When an m-ZrO$_2$ (100) slab in vacuum (P21/c, 8 cation layers) (uncovered surfaces) is calculated with r2SCAN+rVV10 (remark: the same calculation in HSE06 missed its lab check; the k-mesh can miss a band edge), the ionization energy from the bulk VBM averaged over both surfaces is 7.76 eV.